Computed values

According to MACE-MPA-0 (machine-learned potential), rhombohedral Cs$_3$Li$_3$P$_2$ (space group R-3m, rhombohedral) has a formation energy of -0.39 eV/atom.
At the r2SCAN level, tetragonal FePtNi (space group I4mm, tetragonal) (+2.4% biaxial strain in the (110) plane, other dimensions held) (remark: without LO-TO splitting) shows a highest zone-center phonon of 248 cm-1.
At the r2SCAN level, orthorhombic Si$_2$CGe (space group Fmm2, orthorhombic) (-1.6% uniaxial strain along [001]) shows a calculated band gap of 0.00 eV.
According to PBEsol, cubic Mo$_3$Bi (space group Pm-3n, cubic) has a formation energy of 0.47 eV/atom.